Calculated properties

At the LDA+SOC level, antifluorite Be2C shows a computed VBM–CBM gap of 1.18 eV.
According to HSE06@PBE, trigonal GeC (P3m1) (biaxially strained by -3% in the (0001) plane) has a computed minimum direct band gap of 4.307 eV.
At the DFT (PBEsol) level, a nanosheet of MoHfSe2Te2 (remark: doubtful) shows a work function φ of 5.03 eV.
At the WC level, monoclinic ordered Ge0.25Si0.75O2 (C2/m) (biaxially strained by -1% in the (100) plane) shows a CBM effective mass of 0.48 mₑ.
At the PET-OMAD-S (machine-learned potential) level, antiferrodistortive TiSrO3 ([110], [001] shear strain component = +4.5%) shows a strain-induced change in total energy of 7.716 meV atom⁻¹ and a shear stress of 4.772 GPa.
According to WC, orthorhombic VTe (Cmcm) has a computed VBM–CBM gap of 0.00 eV.
At the r2SCAN meta-GGA level, CdS (P-6m2) (remark: doubtful: it includes the strain energy of another functional's geometry) shows an energy relative to wurtzite of 307.8 meV atom⁻¹.
According to HSE06 hybrid DFT, a nanosheet of PdSeO3 (biaxially strained in plane by +3%) has a computed minimum direct band gap of 3.347 eV.